r²SCAN on HSE06 geometries gives the Mn–Si complex (Mn_Ga–Si_Ga) in GaN (charge +1, spin 2, about Cs symmetry, nucleus: Mn with 4 N at 1.94 to 2.09 Å, part of the defect and with the most spin) (remark: transition-metal guests' couplings missed their lab check; the orbital term is left out, and may be large) an isotropic ⁵⁵Mn HFC a_iso of -66.2 MHz and a ⁵⁵Mn dipolar HFC constant (A∥ − A_iso)/2 of 19.6 MHz.